Task: estimate the N12 result for CdPbSn2Te4 [C2/m] (remark: doubtful: it includes the strain energy of another functional's geometry).
Answer: energy of formation -0.25 eV per atom

Q: What does TM give for β-BW (remark: doubtful: it includes the strain energy of another functional's geometry)?
A: The energy of formation is -0.43 eV per atom.
Experiment gives BW (α, tetragonal Bg α-MoB-type, I41/amd) a formation enthalpy of -63 kJ/mol, or -0.326 eV/atom (298 K).